Compound & Symmetry & System & Theory & Remark & Result & experiment \\
\hline
Cu$_2$MgSiS$_4$ & Pmn2$_1$, orthorhombic & - & HSE06 & - & calculated E$_g$^dir 3.07 eV & band gap 3.2 eV (orthorhombic) \\
Cu$_2$ZnSnTe$_2$Se$_2$ & C2, monoclinic & - & HSE06 & - & calculated E$_g$^dir 0.57 eV & - \\
Ba$_2$PdH$_4$ & Pnma, orthorhombic & - & HSE06 & - & calculated E$_g$^dir 2.47 eV & - \\
double perovskite Sr$_2$LuSbO$_6$ & P2$_1$/c, monoclinic & spin-paired calculation & r²SCAN & - & calculated E$_g$^dir 4.63 eV & - \\
SnGeS$_4$ & I-4, tetragonal & - & HSE06 & - & calculated E$_g$^dir 3.23 eV; calculated energy gap including spin-orbit interaction 3.22 eV & - \\
Sr$_2$Al(CO$_3$)F$_5$ & P2$_1$/c, monoclinic & - & HSE06 & - & calculated E$_g$^dir 7.45 eV; calculated energy gap including spin-orbit interaction 7.45 eV; mass density 3.79 g/cm^3; E$_{hull}$ (compound itself excluded from the hull) -22 meV atom⁻¹ & density 3.86 g/cm³ (stenonite, monoclinic) \\
Tl$_2$Cu$_2$SnTe$_4$ & Fmm2, orthorhombic & - & HSE06 & - & calculated E$_g$^dir 0.93 eV; calculated energy gap including spin-orbit interaction 0.59 eV & - \\
Ra$_3$Er$_2$O$_5$Br$_2$ & I4/mmm, tetragonal & - & HSE06 & 4f levels left out & calculated E$_g$^dir 5.23 eV & - \\